With r²SCAN, we obtain for MoCrSb4 (Cm) ((001)-plane biaxial strain: +1.2%) a longest distance from Cr to its first shell of neighbours of 3.054 Å and a strain normal to the (001) plane of -0.754 %.